Q: What does WC give for CN₂TaW₂ in P3m1, No. 156?
A: The density of states within about 0.2 eV of the Fermi energy is 0.334 states/eV per atom.

Task: estimate the HSEsol result for Fe₃Rh in Pmmn, No. 59 (remark: doubtful: it relaxed to a cell whose proportions differ from the given one's by over 8%).
Answer: density of states within about 0.2 eV of the Fermi energy 0.492 states/eV per atom, spin polarization ratio near the Fermi energy -59.39 % and largest atomic spin magnetic moment 3.345 μ_B

Task: estimate the OFR2 result for A15 Cr₃Ru.
Answer: density of states within about 0.2 eV of the Fermi energy 1.375 states/eV per atom

Task: estimate the MS2 result for AgAuIn₈ in C222, No. 21 (remark: doubtful).
Answer: density of states within about 0.2 eV of the Fermi energy 0.390 states/eV per atom

Q: What does vdW-DF3-opt2 give for AgCu₂I₄ in P4̄2m, No. 111 (+2% biaxial (110) strain at constant perpendicular cell length)?
A: The density of states within about 0.2 eV of the Fermi energy is 0.819 states/eV per atom.

Q: What does DFT-LDA give for LiNi₂ in Fd3̄m, No. 227?
A: The density of states within about 0.2 eV of the Fermi energy is 0.743 states/eV per atom, the modulus of rigidity (Hill average) is 80.55 GPa, the modulus of elasticity (Hill average) is 204.2 GPa, the C11 is 228.6 GPa, the C12 is 105.0 GPa and the C44 is 96.15 GPa.

Q: What does r²SCAN give for Sr2AuHg3 in Imm2?
A: The density of states within about 0.2 eV of the Fermi energy is 0.607 states/eV per atom.

Task: estimate the rMS-RPBEl result for BaBi₄Hg₂ in Cmmm, No. 65 (remark: doubtful).
Answer: density of states within about 0.2 eV of the Fermi energy 0.460 states/eV per atom

Q: What does PBEsol+SOC give for BiFeO₆Pb₂ in Fm3̄m, No. 225?
A: The density of states within about 0.2 eV of the Fermi energy is 0.185 states/eV per atom, the largest atomic spin magnetic moment is 3.505 μ_B and the largest absolute orbital contribution to an atom's magnetic moment is 0.031 μ_B.

Task: estimate the PBEsol+SOC result for V3Ag in Pm-3m.
Answer: density of states within about 0.2 eV of the Fermi energy 1.685 states/eV per atom and average electron speed at the Fermi level 2.338 10⁵ m/s

Task: estimate the DFT-LDA result for CeFSe in P6₃/mmc, No. 194.
Answer: density of states within about 0.2 eV of the Fermi energy 3.763 states/eV per atom, spin polarization ratio near the Fermi energy 96.05 % and largest atomic spin magnetic moment 0.929 μ_B

Q: What does GGA-PBEsol give for Ir₆MoNb in P6̄m2, No. 187 (+0.8% uniaxial strain parallel to [11̄00]) (remark: doubtful: the average over energy may be far from the value at the Fermi level itself, and can even change the other way)?
A: The density of states within about 0.2 eV of the Fermi energy is 0.479 states/eV per atom.